## stannite-type ZnCu2GeS4, Pd substitutional on Zn, 1 out of 5
r2SCAN results
unit-cell parameter a: 5.327 angstrom
c: 10.46 angstrom
mean dopant–neighbour distance over the 4 closest atoms: 2.372 angstrom
change in average atomic volume: 0.140 %

## Hf4SSe6Te [P3m1], I substitutional on Se (site 6 of 6), 1 out of 24
HSE06+D3(BJ) results
average DOS within approximately ±0.4 eV of the Fermi level: 0.181 states/eV per atom

## Mn2TaGe [Fm-3m], (110)-oriented surface, 4.2 Å thick film
PBEsol results
average DOS within approximately ±0.2 eV of the Fermi level: 0.895 states/eV per atom
near-E_F spin polarization: -19.01 %
maximum local spin moment: 1.813 μ_B

## Ta4Ir4Al7Pb [C2/m], far pair
HSE06 results
average DOS within approximately ±0.4 eV of the Fermi level: 0.258 states/eV per atom

## ZnTa2Ti2 [Fmmm], (010)-oriented surface, 8.7 Å thick film
HSE06 results
remark: doubtful: it includes the strain energy of another functional's geometry
surface energy: 2.1 J/m2

## Pt2W [Immm], Pb substitutional on W, 1 out of 9
r2SCAN results
average DOS within approximately ±0.4 eV of the Fermi level: 0.497 states/eV per atom

## Ag3GeS4 [I-42m], neutral He at an interstitial site, 32-atom supercell, referenced to the pure elements
PBEsol results
energy of formation: 0.7 eV

## MgMoN2 [P63/mmc], Cr substituting for Mg, 1 in 8
HSE06 results
total spin magnetic moment of the cell: 4 μ_B
maximum local spin moment: 3.389 μ_B

## CrMoC [P3m1], (11-20)-oriented surface, 7.3 Å thick film
LDA results
remark: doubtful: it includes the strain energy of another functional's geometry
surface energy: 3.6 J/m2

## Ni5Pd2 [R-3m]
MACE-MPA-0 (machine-learned potential) results
polycrystalline shear modulus in the Voigt-Reuss-Hill approximation: 82.80 GPa
modulus of elasticity (Hill average): 217.7 GPa
elastic modulus C11: 324.7 GPa
elastic modulus C12: 144.0 GPa
elastic modulus C13: 119.6 GPa
elastic modulus C33: 341.9 GPa

## ZnRh5Mo4 [P4/mmm], (101)-oriented surface, 10.8 Å thick film
HISS results
computed energy gap: 0.0 eV

## HgCu2SiS3Se [Cm], (010)-oriented surface, 15.5 Å thick film
MS0 results
valence band maximum below the vacuum level: 5.5 eV

## AlAg3 [C2/c], neutral Ag-site vacancy (next to 9 Ag and 3 Al), 32-atom host supercell, Ag-rich regime
r2SCAN results
energy of formation: 0.7 eV

## Ga3AlCu4Zr4 [P-43m]
r²SCAN+SOC results
average volume per atom: 18 Å3/atom

## UGeTe [I4/mmm], (100)-oriented surface, 6.1 Å thick film
LDA results
remark: doubtful: it includes the strain energy of another functional's geometry
surface energy: 1.4 J/m2

## Ca2SrBa9 [P4/mmm], neutral antisite Ca on the Ba sublattice (site 1 of 4), 24-atom supercell
r2SCAN results
average DOS within approximately ±0.4 eV of the Fermi level: 1.449 states/eV per atom